Simulation summary

r2SCAN-D4//PBE0-D3(BJ) gives the gas-phase reaction GaCl2(OiPr) → GaCl(OiPr) + Cl (remark: not checked against measurements) a bond dissociation enthalpy, ΔH_298 of 402.3 kJ/mol.

r2SCAN-D4//PBE0-D3(BJ) predicts that the gas-phase reaction ReBr2 → ReBr + Br (remark: a ground state's spin is unsure; the program warned about an electronic state) has a bond dissociation enthalpy, ΔH_298 of 435.1 kJ/mol.

ωB97M-V//PBE0-D3(BJ) predicts that the gas-phase reaction MgClI → MgCl + I (remark: not checked against measurements) has a bond dissociation enthalpy, ΔH_298 of 324.1 kJ/mol, a Gibbs free energy change of the reaction at 298 K and 1 bar of 288 kJ/mol, a Gibbs free energy change of the reaction at 500 K and 1 bar of 263 kJ/mol and a Gibbs free energy change of the reaction at 700 K and 1 bar of 238 kJ/mol.

CCSD(T)//PBE0-D3(BJ) predicts that the gas-phase reaction ScCl3(NH2Me) → ScCl3 + MeNH2 (remark: not checked against measurements) has a bond dissociation enthalpy, ΔH_298 of 177.7 kJ/mol.

CCSD(T)//PBE0-D3(BJ) gives the gas-phase reaction SnCpMe3 → SnCpMe2 + Me a bond dissociation enthalpy, ΔH_298 of 286.4 kJ/mol.

PBE0-D3(BJ) gives the gas-phase reaction Ti(nPr)(NMe2)3 → Ti(NMe2)3 + nPr a bond dissociation enthalpy, ΔH_298 of 243.9 kJ/mol and a reaction entropy change at 298 K, 1 bar of 198 J/(mol K).

CCSD(T)//PBE0-D3(BJ) gives the gas-phase reaction ZrF4(NH2Me) → ZrF4 + MeNH2 (remark: not checked against measurements) a bond dissociation enthalpy, ΔH_298 of 108.4 kJ/mol.

CCSD(T)//PBE0-D3(BJ) gives the gas-phase reaction Cu(allyl)2 → Cu(allyl) + allyl (remark: not checked against measurements; a large T1 diagnostic; the program warned about an electronic state) a bond dissociation enthalpy, ΔH_298 of 156.3 kJ/mol.

CCSD(T)//PBE0-D3(BJ) gives the gas-phase reaction Nb(OMe)5 → Nb(OMe)4 + OMe (remark: not checked against measurements) a bond dissociation enthalpy, ΔH_298 of 388.0 kJ/mol.

ωB97M(2)//PBE0-D3(BJ) predicts that the gas-phase reaction WCp2H2 → WCp2H + H (remark: not checked against measurements) has a bond dissociation enthalpy, ΔH_298 of 318.4 kJ/mol.

CCSD(T)//PBE0-D3(BJ) gives the gas-phase reaction AlMe(OH)2 → Al(OH)2 + Me (remark: not checked against measurements) a bond dissociation enthalpy, ΔH_298 of 350.9 kJ/mol.

ωB97M-V//PBE0-D3(BJ) gives the gas-phase reaction CoCp(C2H4)2 → Co(C2H4)2 + Cp (remark: not checked against measurements; unsure, as CCSD(T) disagrees; spin-contaminated) a bond dissociation enthalpy, ΔH_298 of 272.9 kJ/mol, a Gibbs free energy change of the reaction at 298 K and 1 bar of 210 kJ/mol, a Gibbs free energy change of the reaction at 500 K and 1 bar of 168 kJ/mol and a Gibbs free energy change of the reaction at 700 K and 1 bar of 126 kJ/mol.

PBE0-D3(BJ) gives the gas-phase reaction In(NCO)3 → In(NCO)2 + NCO (remark: not checked against measurements) a bond dissociation enthalpy, ΔH_298 of 334.1 kJ/mol and a reaction entropy change at 298 K, 1 bar of 164 J/(mol K).

ωB97M(2)//PBE0-D3(BJ) predicts that the gas-phase reaction SeH(SMe) → SeH + SMe (remark: not checked against measurements) has a bond dissociation enthalpy, ΔH_298 of 232.7 kJ/mol.

PBE0-D3(BJ) gives the gas-phase reaction GeH2(NHMe2) → GeH2 + HNMe2 (remark: not checked against measurements) a bond dissociation enthalpy, ΔH_298 of 124.2 kJ/mol and a reaction entropy change at 298 K, 1 bar of 154 J/(mol K).

ωB97M-V//PBE0-D3(BJ) predicts that the gas-phase reaction Ta(NEt2)5 → Ta(NEt2)4 + NEt2 (remark: not checked against measurements) has a bond dissociation enthalpy, ΔH_298 of 257.1 kJ/mol, a Gibbs free energy change of the reaction at 298 K and 1 bar of 180 kJ/mol, a Gibbs free energy change of the reaction at 500 K and 1 bar of 131 kJ/mol and a Gibbs free energy change of the reaction at 700 K and 1 bar of 84 kJ/mol.

PBE0-D3(BJ) gives the gas-phase reaction BiCl2(SMe) → BiCl2 + SMe (remark: not checked against measurements) a bond dissociation enthalpy, ΔH_298 of 215.9 kJ/mol and a reaction entropy change at 298 K, 1 bar of 164 J/(mol K).

PBE0-D3(BJ) predicts that the gas-phase reaction ZrEt(OMe)3 → Zr(OMe)3 + Et (remark: not checked against measurements) has a bond dissociation enthalpy, ΔH_298 of 263.6 kJ/mol and a reaction entropy change at 298 K, 1 bar of 189 J/(mol K).

ωB97M(2)//PBE0-D3(BJ) predicts that the gas-phase reaction SnCl(OiPr)3 → SnCl(OiPr)2 + OiPr (remark: not checked against measurements) has a bond dissociation enthalpy, ΔH_298 of 328.9 kJ/mol.

ωB97M(2)//PBE0-D3(BJ) gives the gas-phase reaction Bi(hmds)3 → Bi(hmds)2 + hmds (hmds: bis(trimethylsilyl)amido) (remark: not checked against measurements) a bond dissociation enthalpy, ΔH_298 of 239.0 kJ/mol.

ωB97M(2)//PBE0-D3(BJ) gives the gas-phase reaction SiCl3(OSiH3) → SiCl3 + OSiH3 (remark: not checked against measurements) a bond dissociation enthalpy, ΔH_298 of 566.3 kJ/mol.

ωB97M-V//PBE0-D3(BJ) in PySCF predicts that the gas-phase reaction GaH2(NMe2) → GaH(NMe2) + H (remark: not checked against measurements) has a bond dissociation enthalpy, ΔH_298 of 345.1 kJ/mol.

CCSD(T)//PBE0-D3(BJ) gives the gas-phase reaction YCl2(OEt) → YCl2 + OEt (remark: not checked against measurements) a bond dissociation enthalpy, ΔH_298 of 498.6 kJ/mol.

r2SCAN-D4//PBE0-D3(BJ) gives the gas-phase reaction InCl2Br → InClBr + Cl (remark: not checked against measurements) a bond dissociation enthalpy, ΔH_298 of 351.2 kJ/mol.

ωB97M(2)//PBE0-D3(BJ) gives the gas-phase reaction TiCpCl3 → TiCl3 + Cp (remark: not checked against measurements) a bond dissociation enthalpy, ΔH_298 of 332.1 kJ/mol.

PBE0-D3(BJ) gives the gas-phase reaction Cu(tfac) → Cu + tfac (tfac: trifluoroacetylacetonato) (remark: not checked against measurements) a bond dissociation enthalpy, ΔH_298 of 329.5 kJ/mol and a reaction entropy change at 298 K, 1 bar of 143 J/(mol K).

PBE0-D3(BJ) gives the gas-phase reaction W(OEt)6 → W(OEt)5 + OEt (remark: not checked against measurements) a bond dissociation enthalpy, ΔH_298 of 296.9 kJ/mol and a reaction entropy change at 298 K, 1 bar of 214 J/(mol K).

ωB97M-V//PBE0-D3(BJ) predicts that the gas-phase reaction Zr(NMe2)4(SMe2) → Zr(NMe2)4 + Me2S (remark: not checked against measurements) has a bond dissociation enthalpy, ΔH_298 of 42.5 kJ/mol, a Gibbs free energy change of the reaction at 298 K and 1 bar of -10 kJ/mol, a Gibbs free energy change of the reaction at 500 K and 1 bar of -47 kJ/mol and a Gibbs free energy change of the reaction at 700 K and 1 bar of -82 kJ/mol.

PBE0-D3(BJ) gives the gas-phase reaction TiBr(OMe)3 → TiBr(OMe)2 + OMe (remark: not checked against measurements) a bond dissociation enthalpy, ΔH_298 of 371.5 kJ/mol and a reaction entropy change at 298 K, 1 bar of 190 J/(mol K).

ωB97M(2)//PBE0-D3(BJ) predicts that the gas-phase reaction AlMe2Cl(thf) → AlMe2Cl + THF (thf: tetrahydrofuran) (remark: this method missed its lab check) has a bond dissociation enthalpy, ΔH_298 of 115.1 kJ/mol.

r2SCAN-D4//PBE0-D3(BJ) gives the gas-phase reaction BiMe2Ph → BiMe2 + Ph (remark: not checked against measurements) a bond dissociation enthalpy, ΔH_298 of 231.7 kJ/mol.

PBE0-D3(BJ) gives the gas-phase reaction Rh(allyl)(cod) → Rh(allyl) + cod (cod: 1,5-cyclooctadiene) (remark: not checked against measurements) a bond dissociation enthalpy, ΔH_298 of 292.2 kJ/mol and a reaction entropy change at 298 K, 1 bar of 199 J/(mol K).